The reaction O-H* + AlMe2(OiPr) → O-AlMe2* + iPrOH (AlMe2(OiPr) = isopropoxodimethylaluminium) at a full inhibitor layer of (dimethylamino)trimethylsilane (bound by SiMe3(NMe2) + H* → SiC3H9* + C2H7N; 2.8 per nm²) on amorphous SiO2 with 4.1 OH per 100 Å² of surface (simulation cell cross-section 1.45 nm²) was studied in r2SCAN+rVV10 (remark: one patch of a glass that a learned potential made; the slab has a lower form), where its shorter of the two H-O distances involved in the reaction at the transition state equals 1.17 Å, its longer reacting H-O distance at the transition state equals 1.24 Å, its shorter of the two Al-O distances involved in the reaction at the transition state equals 1.86 Å and its longer reacting Al-O distance at the transition state equals 2.30 Å.